| Formula | System | Theory | Remark | Result |
|---|---|---|---|---|
| bare monoclinic HfO2(-111) | one impact of a neutral 50 eV Ar atom, incident at 75° from the normal, on a line that passes 0.52 Å from O at the top and 1.84 Å from Hf 0.9 Å below the top, slab at 0 K, depths below the host's highest atom, negative above it | r²SCAN molecular dynamics | one trajectory, not a mean | gain in potential energy (at 25.9 fs) -0.05 eV; gain in potential energy (at 30.1 fs) -0.02 eV; gain in potential energy (at 46.9 fs) 1.50 eV; gain in potential energy (at 57.9 fs) 14.16 eV; gain in potential energy (at 61.3 fs) 15.30 eV; gain in potential energy (at 86.9 fs) 10.99 eV |
| clean Mo(110) | one impact of a neutral 50 eV Ar atom, incident along the normal, on a line that passes 0.87 Å from Mo at the top and 0.84 Å from Mo 2.1 Å below the top, slab at 0 K, depths below the host's highest atom, negative above it | r²SCAN molecular dynamics | one trajectory, not a mean | gain in potential energy (at 24.2 fs) 22.18 eV; gain in potential energy (at 30.9 fs) 15.03 eV; gain in potential energy (at 55.4 fs) 14.76 eV; gain in potential energy (at 66.4 fs) 20.88 eV; gain in potential energy (at 77 fs) 19.87 eV; gain in potential energy (at 98 fs) 25.30 eV |
| free-standing SLG | one impact of a neutral 50 eV Ar atom, incident along the normal, aimed at a point 0.1 Å from the middle of the widest gap between the top atoms, on a line that passes 1.32 Å from C at the top and 1.36 Å from C at the top, slab at 0 K, depths below the host's highest atom, negative above it | r²SCAN molecular dynamics | one trajectory, not a mean | gain in potential energy (at 0.8 fs) -0.02 eV; gain in potential energy (at 5 fs) 0.45 eV; gain in potential energy (at 9.3 fs) 3.78 eV; gain in potential energy (at 13.8 fs) 15.41 eV; gain in potential energy (at 16 fs) 21.26 eV; gain in potential energy (at 21.4 fs) 28.23 eV |
| single WSe₂ sheet | one impact of a neutral 25 eV Ar atom, incident along the normal, aimed at a point 0.1 Å from the highest W atom, on a line that passes 1.84 Å from Se at the top and 1.87 Å from Se at the top, slab at 0 K, depths below the host's highest atom, negative above it | r²SCAN molecular dynamics | one trajectory, not a mean | gain in potential energy (at 154.6 fs) 8.58 eV; gain in potential energy (at 283.2 fs) 14.56 eV |
| (100) face of TiN with no adsorbed species | one impact of a neutral 5 eV O atom, incident along the normal, aimed at a point 0.1 Å from the highest Ti atom, on a line that passes 0.10 Å from Ti 0.2 Å below the top and 0.10 Å from N 2.2 Å below the top, slab at 0 K, depths below the host's highest atom, negative above it | r²SCAN molecular dynamics | the total energy wasn't well conserved; one trajectory, not a mean | gain in potential energy (at 43.3 fs) 0.94 eV; gain in potential energy (at 84.2 fs) 0.84 eV |
| Si₀.₅Ge₀.₅(100)-(2×1) with one H on each dimer atom, then H replaced by Cl at 6.5 per nm² | recoil ejection of GeCl from the surface, kick along the outward normal to the group GeCl as a whole, which has 3 Ge-Si bonds to the surface and whose Ge lies 2.09 Å below the highest atom, 1.22 nm² cell at 0 K, one trajectory after a recoil of 7.902 eV | r²SCAN molecular dynamics | - | gain in potential energy (at 163.43 fs) 5.95 eV; gain in potential energy (at 211.13 fs) 6.29 eV |
| (100) face of MgO with no adsorbed species | one impact of a neutral 5 eV H atom, incident along the normal, aimed at a point 0.1 Å from the highest Mg atom, on a line that passes 0.10 Å from Mg at the top and 0.09 Å from O 2.1 Å below the top, slab at 0 K, depths below the host's highest atom, negative above it | r²SCAN molecular dynamics | one trajectory, not a mean | gain in potential energy (at 0.3 fs) -0.04 eV; gain in potential energy (at 2.3 fs) -0.09 eV; gain in potential energy (at 4.3 fs) -0.13 eV; gain in potential energy (at 6.4 fs) 0.87 eV; gain in potential energy (at 8.7 fs) 4.78 eV; gain in potential energy (at 10.3 fs) 1.67 eV |
| non-crystalline SiO₂ having 1.4 free OH groups per nm² of surface | one impact of a neutral 5 eV Cl atom, incident along the normal, aimed at a point 0.1 Å from the highest Si atom, on a line that passes 1.28 Å from O at the top and 1.96 Å from H 0.1 Å above the top, slab at 0 K, depths below the host's highest atom, negative above it | r²SCAN molecular dynamics | the total energy wasn't well conserved; one trajectory, not a mean; a learned potential made the glass | gain in potential energy (at 118.3 fs) 2.76 eV; gain in potential energy (at 158.6 fs) 2.24 eV; gain in potential energy (at 239.6 fs) 1.85 eV; gain in potential energy (at 280.1 fs) 1.78 eV; gain in potential energy (at 320.6 fs) 1.54 eV; gain in potential energy (at 401.6 fs) 1.48 eV |
| bare Cu(110) | recoil ejection of Cu from the surface, kick 50° from the outward normal at a random open azimuth to the Cu atom, which has 7 Cu-Cu bonds to the surface and is outermost, 0.72 nm² cell at 0 K, one trajectory after a recoil of 10.89 eV | r²SCAN molecular dynamics | may be off, as the trajectory didn't conserve energy well | gain in potential energy (at 134.02 fs) 4.11 eV; gain in potential energy (at 173.85 fs) 4.34 eV |
| clean Ru(0001) + 11.9 O/nm² | recoil ejection of O from the surface, kick along the outward normal to the O atom, which has 3 O-Ru bonds to the surface and is outermost, 0.76 nm² cell at 0 K, one trajectory after a recoil of 5.392 eV | r²SCAN molecular dynamics | - | gain in potential energy (at 7.06 fs) 1.73 eV; gain in potential energy (at 16.97 fs) 3.86 eV; gain in potential energy (at 32.61 fs) 4.52 eV; gain in potential energy (at 53.61 fs) 4.88 eV |
| hydroxylated wurtzite ZnO(0001), with 5.6 bridging OH per nm² | recoil ejection of Zn from the surface, kick along the outward normal to the Zn atom, which has 4 Zn-O bonds to the surface and lies 2.37 Å below the highest atom, 1.08 nm² cell at 0 K, one trajectory after a recoil of 12.24 eV | r²SCAN molecular dynamics | - | gain in potential energy (at 91.23 fs) 8.56 eV; gain in potential energy (at 109.23 fs) 8.38 eV; gain in potential energy (at 127.23 fs) 8.73 eV |
| initially bare Si(100), with buckled dimers (p(2×2)), after adding 13.5 F per nm² | one impact of a neutral 5 eV H atom, incident along the normal, aimed at a point 0.1 Å from the highest Si atom, on a line that passes 1.30 Å from F 0.8 Å above the top and 1.50 Å from F 0.6 Å above the top, slab at 0 K, depths below the host's highest atom, negative above it | r²SCAN molecular dynamics | one trajectory, not a mean | gain in potential energy (at 0.3 fs) -0.02 eV; gain in potential energy (at 2.3 fs) 0.01 eV; gain in potential energy (at 4.4 fs) 0.28 eV; gain in potential energy (at 6.8 fs) 1.69 eV; gain in potential energy (at 8.9 fs) 4.17 eV; gain in potential energy (at 10.5 fs) 0.88 eV |
| (110) face of In₀.₅Ga₀.₅As with no adsorbed species | recoil ejection of In from the surface, kick along the outward normal to the In atom, which has 3 In-As bonds to the surface and lies 0.71 Å below the highest atom, 1.46 nm² cell at 0 K, one trajectory after a recoil of 6.059 eV | r²SCAN molecular dynamics | - | gain in potential energy (at 147.81 fs) 3.83 eV; gain in potential energy (at 179.23 fs) 4.27 eV; gain in potential energy (at 208.63 fs) 4.49 eV; gain in potential energy (at 244.63 fs) 4.50 eV |
| GaAs(100)-(2×2), ending in As-S pairs | recoil ejection of Ga from the surface, kick along the outward normal to the Ga atom, which has 3 Ga-As and 1 Ga-S bonds to the surface and lies 1.50 Å below the highest atom, 1.28 nm² cell at 0 K, one trajectory after a recoil of 9.38 eV | r²SCAN molecular dynamics | - | gain in potential energy (at 94.31 fs) 4.44 eV; gain in potential energy (at 111.55 fs) 5.10 eV; gain in potential energy (at 130.16 fs) 5.70 eV; gain in potential energy (at 150.33 fs) 6.23 eV; gain in potential energy (at 172.22 fs) 6.68 eV; gain in potential energy (at 195.6 fs) 6.92 eV |
| reconstructed OH-terminated amorphous InGaZnO₄ surface with 5.2 HCl/nm² added | recoil ejection of H2O from the surface, kick along the outward normal to the group H2O as a whole, which has no covalent bonds to the surface and whose O lies 1.08 Å below the highest atom, 1.16 nm² cell at 0 K, one trajectory after a recoil of 1.122 eV | r²SCAN molecular dynamics | may be off, as the trajectory didn't conserve energy well; a learned potential made the glass | gain in potential energy (at 16.3 fs) 0.26 eV; gain in potential energy (at 34.3 fs) 0.47 eV; gain in potential energy (at 55.3 fs) 0.66 eV; gain in potential energy (at 79.3 fs) 0.74 eV; gain in potential energy (at 106.3 fs) 0.79 eV; gain in potential energy (at 134.8 fs) 0.86 eV |
| restructured form of amorphous Al₂O₃ with F | one impact of a neutral 15 eV Ar atom, incident along the normal, on a line that passes 1.32 Å from F 0.7 Å above the top and 1.45 Å from Al 0.5 Å below the top, slab at 0 K, depths below the host's highest atom, negative above it | r²SCAN molecular dynamics | one trajectory, not a mean; a learned potential made the glass | gain in potential energy (at 1.3 fs) -0.02 eV; gain in potential energy (at 8.9 fs) 0.09 eV; gain in potential energy (at 16.7 fs) 1.00 eV; gain in potential energy (at 24.9 fs) 2.85 eV; gain in potential energy (at 34.3 fs) 1.91 eV; gain in potential energy (at 44.7 fs) 4.86 eV |